Calculated properties

- Zr2Ti3Si4 [P21/c], Ge substituting for Si (next to 1 Si, 5 Ti and 3 Zr), 1 in 16: r²SCAN+SOC N(E) within ~0.4 eV of EF 0.584 states/eV per atom
- trigonal Zn₂AgY₃Mg₃ [P31m], neutral Y vacancy, 27 atoms per supercell: PBEsol N(E) within ~0.4 eV of EF 0.845 states/eV per atom
- orthorhombic ordered LaHf₀.₅Zr₀.₅Pt [Ibam]: v2-sregTM N(E) within ~0.4 eV of EF 0.878 states/eV per atom
- Ba2MgAu6Si [R-3m], In substituting for Au, 1 in 18: HSE06 N(E) within ~0.4 eV of EF 0.370 states/eV per atom
- monoclinic HfSe₃ [P2₁/m], Pb at the Se position (site 2 of 3), 1/24 substitution: rVV10 N(E) within ~0.4 eV of EF 0.136 states/eV per atom
- monoclinic Ni₅Pt₂Co₂ [C2/m]: HSE12 (remark: doubtful: the cell isn't fully relaxed) N(E) within ~0.4 eV of EF 0.272 states/eV per atom, spin polarization near the Fermi level -21.14 %, largest on-site spin moment 2.499 Bohr magnetons
- 1T'-TaTe₂ [C2/m], I at the Te position (site 2 of 3), 1/18 substitution: HSE12 (remark: doubtful: the cells may differ in a second way, such as a distortion that only some of them made, so their differences needn't come from the stated change) N(E) within ~0.4 eV of EF 0.234 states/eV per atom
- hexagonal NiFe₃Zr₂ [P6₃/mmc]: BEEF-vdW (remark: doubtful) N(E) within ~0.4 eV of EF 1.000 states/eV per atom, largest on-site spin moment 1.545 Bohr magnetons
- tetragonal CuIr₂Ta [P4/mmm]: r2SCAN N(E) within ~0.4 eV of EF 0.263 states/eV per atom
- tetragonal Ag₂Mg₄Ca [P4₂/mnm], neutral Mg vacancy, 28 atoms per supercell: r2SCAN N(E) within ~0.4 eV of EF 0.402 states/eV per atom
- rutile VO₂, Sc at the vanadium position, 1/8 substitution: PBEsol N(E) within ~0.4 eV of EF 0.476 states/eV per atom, spin polarization near the Fermi level 72.35 %, net spin magnetisation per cell 5.999 Bohr magnetons, largest on-site spin moment 0.844 Bohr magnetons
- trigonal Al₂CuNi₃Ti₂ [P3m1], Co at the Ni position (next to 3 Al, 1 Cu, 3 Ni and 4 Ti), 1/12 substitution: HISS N(E) within ~0.4 eV of EF 0.347 states/eV per atom
- rhombohedral Sc₈CN₃S₃ [R3̄m]: LDA N(E) within ~0.4 eV of EF 0.376 states/eV per atom
- hexagonal Ru₂B₃ [P6₃/mmc], Ga at the B position (3-fold site), 16.7% Ga-doped: BEEF-vdW N(E) within ~0.4 eV of EF 0.305 states/eV per atom
- rhombohedral SnGaRu₂Sc₄ [R3̄m], Al at the Ga position, 1/4 substitution: r²SCAN+SOC N(E) within ~0.4 eV of EF 0.475 states/eV per atom
- Ta5NbCd4 [Cmmm]: PBEsol N(E) within ~0.4 eV of EF 0.545 states/eV per atom, alloy formation enthalpy from the I4/mmm parent compounds Ta₃Cd₂ and Nb₃Cd₂ 1.468 meV atom⁻¹
- hexagonal AlTaZrC [P6₃mc]: revTPSS N(E) within ~0.4 eV of EF 0.321 states/eV per atom
- Ti2CuAl [P3m1], neutral Ti vacancy (site 2 of 4), 32-atom cell: HSE06 N(E) within ~0.4 eV of EF 0.657 states/eV per atom
- monoclinic ScGe₂ [C2/c]: HSE06 N(E) within ~0.4 eV of EF 0.322 states/eV per atom
- tetragonal CuAgScY [P4mm]: r²SCAN+SOC N(E) within ~0.4 eV of EF 0.722 states/eV per atom
- orthorhombic AlZr₃C [Cmcm], Hf at the Zr position (15-fold site), 1/18 substitution: r2SCAN N(E) within ~0.4 eV of EF 0.633 states/eV per atom
- γ-AlTi [P4/mmm], La at the Ti position, 1/16 substitution: SG4 N(E) within ~0.4 eV of EF 0.916 states/eV per atom
- W3O8 [P2/c]: r²SCAN+D3(BJ)-ATM N(E) within ~0.4 eV of EF 0.408 states/eV per atom
- cubic InCuPdRh [F4̄3m]: r2SCAN N(E) within ~0.4 eV of EF 0.320 states/eV per atom
- cubic MoCs₂Br₆ [Fm3̄m], S at the Br position, 1/24 substitution: HSE06 N(E) within ~0.4 eV of EF 0.007 states/eV per atom, net spin magnetisation per cell 7 Bohr magnetons, largest on-site spin moment 1.632 Bohr magnetons
- tetragonal NiZrGe₂ [P4/nmm], Hf at the Zr position, 1/8 substitution: vdW-DF3-opt1 N(E) within ~0.4 eV of EF 0.645 states/eV per atom
- tetragonal Al₉Cu₂Ir [P4/mmm], neutral Ir vacancy, 48 atoms per supercell: AM05 N(E) within ~0.4 eV of EF 0.354 states/eV per atom
- trigonal Hf₆GeAs₂ [P31m], Nb at the Hf position (12-fold site), 1/18 substitution: r²SCAN+D3(BJ) N(E) within ~0.4 eV of EF 0.486 states/eV per atom
- inverse spinel Co₂NiO₄ [Imma], Zn at the Co position (6-fold site), 1/8 substitution: r2SCAN N(E) within ~0.4 eV of EF 0.412 states/eV per atom, spin polarization near the Fermi level 15.16 %, net spin magnetisation per cell 15.03 Bohr magnetons, largest on-site spin moment 2.385 Bohr magnetons
- MnIr3 [P-6m2], Mo substituting for Mn, 1 in 9: HSE06 N(E) within ~0.4 eV of EF 0.678 states/eV per atom
- trigonal Ti₃Hf₃Ge₂Si [P31m], neutral antisite Hf on the Ti sublattice, 27 atoms per supercell: mBEEF N(E) within ~0.4 eV of EF 0.600 states/eV per atom
- ScHf3Zn8 [P3m1]: HSE06 N(E) within ~0.4 eV of EF 0.645 states/eV per atom